Calculated properties

At the HSE06 level, Al₆RhIr₃ [P3m1, #156] shows an electronic DOS in a window of about ±0.4 eV centered on the Fermi energy of 0.394 states/eV per atom.

At the GGA-PBEsol level, a sulfur atom occupying an oxygen lattice site (SO) in anti-CdI2-type Ti₂O (substituted fraction x = 1/9) shows a ΔE_sub of 3.77 eV.

At the HSE06 level, the (0001) Cu₃Mg₃Ca surface [P6₃/m, #176] (t_film = 6.3 Å) shows a computed energy band gap of 0.00 eV.

At the LDA level, the neutral antimony vacancy (VSb) (next to 2 S and 4 Te) in Sb₆S₂Te₇ [P-1, #2] (30-atom cell, μi = μi(pure element)) (remark: doubtful) shows an E_form of 1.16 eV.

According to GGA-PBEsol, a lead atom occupying an antimony lattice site (PbSb) in SnIn₂Au₂Sb [P-4m2, #115] (substituted fraction x = 1/4) has an electronic DOS in a window of about ±0.4 eV centered on the Fermi energy of 0.419 states/eV per atom.

According to r²SCAN, a rhodium atom occupying a germanium lattice site (RhGe) in GeS₂ [I-42d, #122] (substituted fraction x = 1/10) has a total spin moment per cell of 0.999 μB and a largest on-site spin moment of 0.489 μB.

At the r²SCAN level, NiTi₂ZrSi₄ [Pm, #6] shows an electronic DOS in a window of about ±0.4 eV centered on the Fermi energy of 0.544 states/eV per atom.

At the r²SCAN+SOC level, a silver atom occupying a zinc lattice site (AgZn) (site 1 of 4) in Zn₄Hg₃Te₇ [Cm, #8] (substituted fraction x = 1/12) (remark: doubtful: it includes the strain energy of another functional's geometry) shows a ΔE_sub of 0.99 eV.

At the BEEF-vdW level, Sn substituting for Ga (site 1 of 3) in InGa3As3Sb [R3m] (1 in 12) shows an electronic DOS in a window of about ±0.4 eV centered on the Fermi energy of 0.159 states/eV per atom.

At the SevenNet-0 (machine-learned potential) level, Pd₂Te₃ [R-3m, #166] shows a cell volume per atom of 24.7 Å³/atom.

According to r²SCAN+D3(BJ)+SOC, Ag3Zn3In [P63/m] has an electronic DOS in a window of about ±0.4 eV centered on the Fermi energy of 0.235 states/eV per atom.

According to SCAN+rVV10, the (001) MoNbSi surface [Pnma, #62] (t_film = 8.0 Å) has a vacuum work function of 4.58 eV.

According to GGA-PBEsol, AuTa₆Sb [P-4m2, #115] has a cell volume per atom of 17.7 Å³/atom.

At the GGA-PBEsol level, a beryllium atom occupying a silicon lattice site (BeSi) in zinc-blende SiGe (substituted fraction x = 1/16) shows a ΔE_sub of 1.17 eV.

At the PET-OMAD-S (machine-learned potential) level, a gold atom occupying a palladium lattice site (AuPd) in PdSrGe₃ [I4mm, #107] (substituted fraction x = 1/5) shows a ΔE_sub of 0.72 eV.

According to HSE06, an yttrium atom occupying a titanium lattice site (YTi) in ramsdellite-type TiO₂ (substituted fraction x = 1/8) has a unit-cell parameter a of 9.767 Å, a unit cell dimension b of 3.045 Å, a c-axis lattice parameter of 4.945 Å, an average distance from the impurity site to the 6 nearest atoms of 2.213 Å and a lattice volume change on a per-atom basis of 7.918 %.

At the LDA level, an antimony atom occupying a tellurium lattice site (SbTe) (site 1 of 3) in MoWSeTe₃ [Pmm2, #25] (substituted fraction x = 1/12) (remark: doubtful: it includes the strain energy of another functional's geometry) shows a ΔE_sub of 1.13 eV.

At the rVV10 level, the neutral tellurium vacancy (VTe) (site 1 of 3) in TaHf₂Se₃Te₃ [P3m1, #156] (36-site supercell) shows an electronic DOS in a window of about ±0.4 eV centered on the Fermi energy of 0.475 states/eV per atom.

According to r²SCAN, Ga₂BAs₂Sb [Imm2, #44] has a cell volume per atom of 21.1 Å³/atom.

According to HSE06, the neutral nitrogen interstitial (Nᵢ) in Zn₂AgBa [R-3m, #166] (32-atom cell, μi = μi(pure element)) (remark: doubtful: it includes the strain energy of another functional's geometry) has an E_form of -0.01 eV.

According to GGA-PBEsol, FePtPdNi [Amm2] has an electronic DOS in a window of about ±0.4 eV centered on the Fermi energy of 0.948 states/eV per atom, a near-EF spin polarization of -52.62 % and a largest on-site spin moment of 3.154 μB.

According to GAM, Zr2TiMo3N6 [P312] has an electronic DOS in a window of about ±0.4 eV centered on the Fermi energy of 0.359 states/eV per atom.

According to GGA-PBEsol, the (11-20) AlMn₄C₂As surface [P-6m2, #187] (t_film = 4.4 Å) has an electronic DOS in a window of about ±0.2 eV centered on the Fermi energy of 0.672 states/eV per atom, a near-EF spin polarization of -26.27 % and a largest on-site spin moment of 2.335 μB.

According to r²SCAN, a zinc atom occupying a cadmium lattice site (ZnCd) in Hg₂CdSTe₂ [Cm, #8] (substituted fraction x = 1/6) has a ΔE_sub of -0.04 eV.